Computed values

LDA predicts that a freestanding sheet of rhombohedral Ga2SeS (R3m) (2 layers) (remark: doubtful) has an ionisation energy of 6.1 eV.
HSE03 gives a freestanding sheet of Hf4Zr2Se7S5 an ionisation energy of 6.2 eV.
LDA gives a freestanding sheet of monoclinic zirconium tin sulfide (ZrSnS4) (P2/m) (2 layers) an ionisation energy of 6.7 eV.
PBE+D3(BJ) predicts that a freestanding sheet of monoclinic zirconium tin sulfide (ZrSn3S8) (P2/m) (2 layers) has an ionisation energy of 6.6 eV.
r²SCAN predicts that the (11-20) surface of KSrCO3F (P-6m2) (7.8 Å film) has an ionisation energy of 5.7 eV.
HSE06 gives a (11-20)-oriented 3R-AgRhO2 surface (9.3 Å film) an ionisation energy of 5.4 eV.
r²SCAN predicts that a (110)-oriented chalcopyrite silver aluminium diselenide surface (6.4 Å film) has an ionisation energy of 6.1 eV.
PBE gives the (11-20) surface of Cd2SeTe (P3m1) (4.5 Å film) an ionisation energy of 5.7 eV.
Experiment gives PbTe (Fm-3m) an ionisation energy of 5 eV (photoemission threshold). HSE03 gives a (001)-oriented rock salt lead monotelluride surface (Fm-3m) (9.6 Å film) an ionisation energy of 4.7 eV.
optB88-vdW gives the (010) surface plane of monoclinic magnesium zinc oxide (MgZn3O4) (Cm) (8.1 Å film) an ionisation energy of 6.2 eV.
PBE+D3 gives the (11-20) surface plane of rhombohedral magnesium mercury zinc sulfide (MgHgZn3S5) (R3m) (3.9 Å film) an ionisation energy of 6.0 eV.
PBE predicts that the (10-10) surface of hexagonal-diamond Ge (P63/mmc) (6.9 Å film, hydrogen-capped) has an ionisation energy of 4.3 eV.
PBE gives the (11-20) surface of ScInAlN3 (P3m1) (9.4 Å film) an ionisation energy of 4.2 eV.
HSE06 gives a (010)-oriented nitrate of potash phase IV surface (7.9 Å film) an ionisation energy of 7.5 eV.
PBEsol+D3 gives the (110) surface plane of tetragonal copper indium ditelluride (CuInTe2) (I-42d) (8.9 Å film) an ionisation energy of 4.7 eV.
PBE gives the (001) surface plane of tetragonal sodium lanthanum oxide (NaLaO2) (I4_1/amd) (8.5 Å film) (remark: doubtful: the cell isn't fully relaxed) an ionisation energy of 3.4 eV.